| Compound | Space group | Case | Functional | Result | expt. |
|---|---|---|---|---|---|
| WZrSeTe<sub>3</sub> | P3m1 | - | PBE+rVV10L | density of states within about 0.4 eV of the Fermi energy 0.447 states/eV per atom | - |
| TiSiGe | Fdd2 | - | DFT-r2SCAN | density of states within about 0.2 eV of the Fermi energy 0.332 states/eV per atom | - |
| MgHg<sub>2</sub>Zn<sub>3</sub>S<sub>6</sub> | Cm | - | DFT-PBE | lattice constant a 20.82 angstrom; unit cell dimension b 3.983 angstrom; c lattice constant 6.565 angstrom | - |
| willemite-II Si<sub>3</sub>N<sub>4</sub> | - | neutral N vacancy, N-rich limit, 28-atom supercell | PET-OMat-S (machine-learned potential) | E<sub>form</sub> 4.53 eV | - |
| SnS2 | Fd-3m | (001) surface, 5.2 Å film | DFT-HSE06 | calculated bandgap energy 2.30 eV | bulk SnS2 (CdI2 type, P-3m1): band gap = 2.22 eV (single crystal, 300 K, indirect, allowed transitions, optical absorption) |
| Ti<sub>2</sub>GeSi<sub>3</sub> | C2 | - | DFT-r2SCAN | density of states within about 0.4 eV of the Fermi energy 0.334 states/eV per atom | - |
| K<sub>2</sub>Li<sub>2</sub>HfTiN<sub>4</sub> | I-42m | - | DFT-PBEsol | m<sub>e</sub>* 0.75 m_0 | - |
| Ga4PN3 | P3m1 | - | PET-OMAD-S (machine-learned potential) | volume per atom 13.2 Å³ per atom | - |
| KAlF<sub>4</sub> | I-4m2 | - | DFT-PBE | ΔE<sub>f</sub> -3.26 eV atom⁻¹ | - |
| RbCuTe(100) surface | P4/nmm | 7.1 Å thick film | DFT-PBE | CBM depth below vacuum 2.12 eV | - |
| hcp Li | P63/mmc | Zn substituting for Li, 1 in 36 | DFT-PBE | substitutional energy -0.43 eV | - |
| CrAu<sub>4</sub>(110) surface | I4/m | 13.8 Å thick film | RPBE | density of states within about 0.2 eV of the Fermi energy 0.401 states/eV per atom; spin polarization near the Fermi level 25.37 %; highest spin magnetic moment among all atomic sites 4.068 Bohr magnetons | - |